DFT results

We ran r2SCAN meta-GGA on a neutral F interstitial in ScMoO4F (space group C2/m) (28-atom cell) and found that its total magnetic moment per cell is 1 μB and its max. atomic spin moment ms is 0.287 μB.
When a substitutional Sb impurity at the Zn site (Sb(Zn)) (site 1 of 5) in MgZn5SSe5 (space group Cm) (1-in-15 replacement) is calculated with DFT-LDA (remark: doubtful: the moment doesn't fit the electron count, so bands are partly filled on this k-mesh), the total magnetic moment per cell is 0.865 μB and the max. atomic spin moment ms is 0.226 μB.
When a substitutional In impurity at the Cu site (In(Cu)) in copper(I) tetracyanoborate (space group P-43m) (1-in-4 replacement) is calculated with TASK, the total magnetic moment per cell is 2.002 μB.
We ran DFT-LDA on As substituting for Te (site 1 of 7) in W4STe7 (space group P3m1) (1 in 28) (remark: doubtful) and found that its total magnetic moment per cell is 0.326 μB and its max. atomic spin moment ms is 0.053 μB.
When Pd substituting for Al in AlN (space group F-43m) (1 in 27) is calculated with DFT (PBEsol), the total magnetic moment per cell is 3 μB and the max. atomic spin moment ms is 1.162 μB.
When a substitutional Mo impurity at the vanadium site (Mo(V)) in BVO (space group Pnna) (1-in-8 replacement) is calculated with r2SCAN+D3(BJ), the total magnetic moment per cell is 1 μB and the max. atomic spin moment ms is 0.353 μB.
When the neutral Cd vacancy (V(Cd)) (next to 2 S, 1 Se and 1 Te) in Cd6S2Se3Te (space group P31m) (calculated in a cell of 36 atoms) is calculated with DFT (PBEsol) (remark: doubtful), the total magnetic moment per cell is 0.499 μB and the max. atomic spin moment ms is 0.139 μB.
When a neutral P vacancy (site 4 of 4) in GaAl5P4As2 (space group P3m1) (36-atom cell) is calculated with r2SCAN meta-GGA (remark: doubtful), the total magnetic moment per cell is 1 μB.
When a neutral P vacancy (site 2 of 4) in InGaPAs (space group R3m) (48-atom cell) is calculated with DFT (PBEsol) (remark: doubtful: the moment doesn't fit the electron count, so bands are partly filled on this k-mesh), the total magnetic moment per cell is 0.593 μB and the max. atomic spin moment ms is 0.041 μB.
When the neutral In vacancy (V(In)) (site 2 of 2) in ordered CuIn0.75Al0.25O2 (space group P-3m1) (calculated in a cell of 48 atoms) is calculated with rev-vdW-DF2, the total magnetic moment per cell is 3 μB and the max. atomic spin moment ms is 0.230 μB.
When a substitutional Co impurity at the Cu site (Co(Cu)) in stannite-type Cu2CdSnTe4 (1-in-8 replacement) is calculated with DFT (PBEsol) (remark: doubtful: the moment doesn't fit the electron count, so bands are partly filled on this k-mesh), the total magnetic moment per cell is 2.132 μB and the max. atomic spin moment ms is 1.600 μB.
We ran mBEEF on a substitutional Fe impurity at the Ge site (Fe(Ge)) in hexagonal germania (1-in-9 replacement) and found that its total magnetic moment per cell is 4 μB and its max. atomic spin moment ms is 3.220 μB.